Computed values

formula, space group, case, functional, ionization energy [eV]
CoPS(100) surface, Pca21, 10.7 Å film, r²SCAN, 5.30
RbLi2F3(100) surface, I4/mmm, 7.7 Å film, WC, 6.79